First-principles data

| Formula | Space group | System | Functional | Remark | Surface formation energy [J/m^2] |
|---|---|---|---|---|---|
| Cu5Al(10-10) surface | P-62m | 15.3 Å slab | EAM (force field) | - | 1.53 |
| TaIrZn2(110) surface | F-43m | 8.7 Å slab | r2SCAN | - | 2.00 |
| Y2VAsO8(100) surface | I-4m2 | 10.6 Å slab | PBEsol | - | 0.59 |
| RbSbO2(001) surface | C2/c | 4.7 Å slab | HSE06 | - | 0.23 |
| ordered Mg0.5Zn0.5Se(100) surface | Pmn21 | 6.1 Å slab | SevenNet-0 (machine-learned potential) | - | 0.44 |
| Mg2La3In4(001) surface | C2/m | 17.2 Å slab | r2SCAN+SOC | doubtful: it includes the strain energy of another functional's geometry | 0.73 |
| FePt3(100) surface | I4/mmm | 7.7 Å slab | MACE-MPA-0 (machine-learned potential) | - | 2.08 |
| HfZr2NbN4(110) surface | P4/mmm | 4.5 Å slab | HSE06 | doubtful: it includes the strain energy of another functional's geometry | 1.49 |
| Pd4Au3(010) surface | Immm | 3.9 Å slab | HISS | doubtful: it includes the strain energy of another functional's geometry | 1.34 |
| ZnVO3(001) surface | Pnma | 7.5 Å slab | SevenNet-0 (machine-learned potential) | - | 0.81 |
| MoGe2O6 | C2/c | (001) surface, 10.6 Å film | HSE06 | doubtful: it includes the strain energy of another functional's geometry | 0.72 |
| LaSn(001) surface | Cmcm | 8.8 Å slab | r2SCAN+SOC | doubtful: it includes the strain energy of another functional's geometry | 0.81 |
| TaRuCoGa(110) surface | F-43m | 8.5 Å slab | HISS | doubtful: it includes the strain energy of another functional's geometry | 2.63 |
| Zr5Mo(110) surface | P4/mmm | 9.3 Å slab | r2SCAN+SOC | - | 1.58 |
| Rh2Cu5 | C2/c | (110) surface, 8.3 Å film | LDA | doubtful: it includes the strain energy of another functional's geometry | 2.68 |
| Mg4ZnSn3 | P4/mmm | (110) surface, 4.5 Å film | PET-OMAD-S (machine-learned potential) | - | 0.59 |